compound, symmetry, measured, theory, remark, κ_lat anisotropy (most conductive over least conductive direction) at T = 300 K calculated with r2SCAN+U, lattice thermal conductivity along the least conductive direction at 300 K (r2SCAN+U) [W m-1 K-1], orientation-averaged phonon thermal conductivity at T = 300 K from r²SCAN+U Boltzmann transport calculations [W m-1 K-1]
Gd3FeO6, Cmc21, -, Boltzmann equation in r²SCAN+U, without scattering by spins, 1.61, 3.74, 4.71
LaCrPO6, "Cc, monoclinic", -, Boltzmann equation in r²SCAN+U, without scattering by spins, 1.62, 2.91, 3.94
beta-Cu2V2O7, C2/c, -, Boltzmann equation in r²SCAN+U, without scattering by spins, 1.82, 1.28, 1.83
olivine-type CaMnSiO4, -, -, Boltzmann equation in r²SCAN+U, without scattering by spins, 1.49, 3.59, 4.78
Ni9O10, "P-1, triclinic", -, Boltzmann equation in r²SCAN+U, without scattering by spins, 1.28, 10.48, 12.21
ilmenite-type MnGeO3, "R-3, rhombohedral", -, Boltzmann equation in r²SCAN+U, without scattering by spins, 1.46, 8.15, 10.63
rutile MnF2, "P4_2/mnm, tetragonal", "thermal conductivity = 7.7 W/(m K) (single crystal, along a, 300 K)", Boltzmann equation in r²SCAN+U, without scattering by spins, 1.44, 6.33, 7.26
LiNiMnO4, "Imma, orthorhombic", -, Boltzmann equation in r²SCAN+U, without scattering by spins, 1.44, 16.45, 20.34